When an In atom (bonded to 6 O; 3.62 Å from the defect) at interstitial H (charge -1; as H on metal; nearest metals Zn at 1.7 Å, Zn at 1.7 Å, In at 2.6 Å, Ga at 3.3 Å and Zn at 3.3 Å) in a-InGaZnO₄ is calculated with HSE06 on r2SCAN geometries (remark: such values missed their lab check, which had only other elements; a learned potential made the glass; usually not the lowest form at this charge), the quadrupole coupling C_Q of ¹¹⁵In is 117 MHz.